compound & case & functional & remark & result \\
\hline
interstitial O in non-crystalline InGaZnO4 & charge 0, as a peroxide ion, with O bonded to Ga at 2.00 Å, Zn at 2.28 Å, and O bonded to Ga at 1.93 Å, Zn at 2.14 Å, In at 2.43 Å & DFT-r2SCAN & a learned potential made the glass & O-O bond length 1.498 Å; highest harmonic wavenumber of the defect's atoms, with the host held 862 cm-1; mean Bader charge of that O -0.74 e \\
α-cristobalite SiO2(101) with 4.9 single silanols per nm² & band of the O-H stretch of OH bonded to Si (2 modes per cell) at the reacting site before the step O-H* + SiMe2(NMe2)2 → O-SiMe(NMe2)2* + CH4, 1.6 nm² cell & DFT-PBEsol & not checked against measurements & infrared intensity (per cell, field normal to the surface) 2.9 km/mol \\
Ru(0001) (clean surface) & F atom (bonded to W; F-W 1.88 Å) of intact adsorbed WF6, coverage 0.99 per nm² & RPBE ΔSCF on r2SCAN+rVV10 geometries & its lab check passed, but had no case like this & core-level F 1s binding energy (from the Fermi level, calibrated to one measured line) 683.41 eV \\
a-HfO2 with a surface OH coverage of 6.7 per nm² & trichloro(cyclopentadienyl)hafnium adsorbed on a full inhibitor layer of (dimethylamino)trimethylsilane (bound by SiMe3(NMe2) + H* → SiC3H9* + C2H7N; 2.5 per nm²), 1.19 nm² cell & transition-state theory on ωB97M-V//r2SCAN+rVV10 & not checked against measurements; one patch of a glass that a learned potential made; with estimated vibrations & Arrhenius activation energy of molecular desorption (250 °C) 0.76 eV; log10 of the rate constant of molecular desorption in s⁻¹ (150 °C) 8.6; log10 of the rate constant of molecular desorption in s⁻¹ (250 °C) 10.4; log10 of the rate constant of molecular desorption in s⁻¹ (350 °C) 11.6 \\